Simulation summary

| formula | space group | system | theory | remark | result | measured |
|---|---|---|---|---|---|---|
| Fe4PdPt3 | C222 | - | PBEsol | - | formation energy per atom -0.1 eV per atom | - |
| NaZr2AsTe2 | R-3m | - | r²SCAN | - | density of electronic states g(E) within roughly 0.2 eV on either side of the Fermi level 0.303 states/eV per atom | - |
| ScAgSe2 | R3m | +3% uniaxial strain along [0001] | MS-B86bl | - | calculated energy band gap 1.1 eV | - |
| Pb4SSe2Te | R3m | - | PET-OMAD-S (machine-learned potential) | without LO-TO splitting | top zone-centre optical mode 186 1/cm | - |
| AuYTe2 | R3m | - | r2SCAN+rVV10 | - | formation energy per atom -0.8 eV per atom | - |
| In7AlSb8 | F-43m | - | HSE06 | - | volume 34 Å³/atom | - |
| Ag4TiTe3S | Cm | - | r2SCAN+rVV10+SOC | - | volume 27 Å³/atom | - |
| LiBa2AgAs2 | P-6m2 | - | PBEsol | - | Debye temperature Θ_D from the average sound velocity 261.0 K | - |
| Ca2NiCu | Amm2 | - | MACE-MPA-0 (machine-learned potential) | - | lowest ω_opt(Γ) (< 0 if imaginary) 115.1 1/cm | - |
| NaLaSe2 | R-3m | - | HSE06 | - | calculated energy band gap 2.9 eV | - |
| Ag4Sn2S2TeSe3 | P1 | - | HISS | - | harmonic average of the effective mass of holes over crystal directions 1.119 mₑ; mixing energy relative to Ag2SnSSe2 and Ag2SnSTe2 in the Cmc21 structure 2.418 meV per atom | - |
| Ag2CuAl3 | Pm | - | LDA | - | density of electronic states g(E) within roughly 0.2 eV on either side of the Fermi level 0.314 states/eV per atom | - |
| TaNbCo2Si2 | P-4m2 | +1.5% biaxial strain in the (001) plane, other dimensions held | r2SCAN+rVV10 | - | calculated direct gap E_g,dir 1.548 eV | - |
| WPd3 | P63/mmc | on the lattice of WRh3 | PBEsol | without LO-TO splitting | top zone-centre optical mode 251 1/cm | - |
| LaCu2Al | P63/mmc | - | r²SCAN | - | theoretical density 6.120 g/cm3; mean nearest-neighbour (NN) spacing 2.619 Å; a-axis lattice constant 4.258 Å; c 10.12 Å; mean bond length between the La site and its 14 nearest neighbours 3.319 Å | - |
| Sr5CaAg4Hg2 | C2/m | on the lattice of Sr5CaAg4Zn2 | r²SCAN | - | mean nearest-neighbour (NN) spacing 3.279 Å; mean bond length between the Hg site and its 8 nearest neighbours 3.348 Å | - |
| Sr2CaInO | P4/mmm | - | r²SCAN | without LO-TO splitting | top zone-centre optical mode 312 1/cm | - |
| tetragonal CsN3 | I4/mcm | - | PBEsol | without LO-TO splitting | top zone-centre optical mode 2082 1/cm | highest zone-centre phonon = 2022 cm⁻¹ (azide antisymmetric stretch (nu3), infrared active) |
| In2AsN | P4/mmm | at 2 GPa | WC | - | calculated energy band gap 0.0 eV | - |
| In2AlNSb2 | P3m1 | at 6 GPa | r2SCAN+rVV10 | - | volume 24 Å³/atom | - |
| Ti3VCr2N6 | C2/m | - | HSE12 | - | density of electronic states g(E) within roughly 0.4 eV on either side of the Fermi level 0.139 states/eV per atom; spin polarization P close to the Fermi level -98.31 %; largest local magnetic moment (spin contribution) 2.537 Bohr magnetons | - |
| Mg2La2Pd | I4/mmm | +3% biaxial strain in the (001) plane | BEEF-vdW | - | volume 28 Å³/atom | - |
| monoclinic NiP2 | C2/c | - | PBEsol | - | calculated energy band gap 0.2 eV | band gap = 0.5 eV (monoclinic, polycrystal, thermal gap, extrapolated to 0 K, resistivity versus temperature) |
| Cu2GeSTe2 | Imm2 | +1.5% uniaxial strain along [001] | PBEsol | - | density of electronic states g(E) within roughly 0.2 eV on either side of the Fermi level 0.262 states/eV per atom; strain energy 0.520 meV per atom; σ (uniaxial, tension positive) 0.502 GPa | - |
| KTl2TaO4 | Cm | -1% biaxial strain in the (001) plane | r²SCAN | - | lowest ω_opt(Γ) (< 0 if imaginary) 24.12 1/cm; orientationally averaged electronic relative permittivity ε_r,∞ 3.920; zero-frequency electronic refractive index (directional average) 1.980 | - |
| NbZrN | P4/nmm | - | vdW-DF3-opt2 | - | density of electronic states g(E) within roughly 0.2 eV on either side of the Fermi level 0.677 states/eV per atom | - |
| GaAl2N3 | P-3m1 | at 8 GPa | PET-OMat-S (machine-learned potential) | - | mean phonon thermal conductivity κ_ph at a temperature of 300 K 20.83 W/mK; in-plane (⊥ c) lattice thermal conductivity at 300 K 22.35 W/mK; κ_L along the c axis at 300 K 17.80 W/mK; direction-averaged lattice contribution to the thermal conductivity at 300 K with every element isotopically pure 21.03 W/mK | - |
| AlZr3 | P63/mmc | - | HSE06 | - | calculated energy band gap 0.0 eV | AlZr3 (Pm-3m): band gap = 0 eV (a metal, no gap) |
| TiNb2Mo | F-43m | - | r²SCAN | - | theoretical density 8.095 g/cm3; mean nearest-neighbour (NN) spacing 2.800 Å; a-axis lattice constant 6.467 Å; mean bond length between the Nb site and its 8 nearest neighbours 2.800 Å | - |
| Hg4Zn4S7Se | P3m1 | - | MN15 | - | calculated direct gap E_g,dir 2.079 eV | - |
| Ga4BNP4 | R3m | - | PET-OMAD-S (machine-learned potential) | - | bulk modulus 102 GPa | - |
| YSc2GaN4 | R3m | - | PBEsol | - | lowest ω_opt(Γ) (< 0 if imaginary) 93.01 1/cm | - |